Simulation summary

We ran r2SCAN on tetragonal Hg<sub>8</sub>Ba (space group I4/mmm) and found that its density is 11.38 g/cc, its formation energy ΔE<sub>cp</sub> relative to the most competing phases is 11 meV per atom, its atomisation energy per atom is 0.89 eV/atom and its DOS(E<sub>F</sub>) is 0.40 per eV per atom. When ReMn2B (space group Cmcm) is calculated with r2SCAN, the density is 11.63 g/cc, the formation energy ΔE<sub>cp</sub> relative to the most competing phases is -2 meV per atom, the atomisation energy per atom is 5.30 eV/atom and the DOS(E<sub>F</sub>) is 0.32 per eV per atom.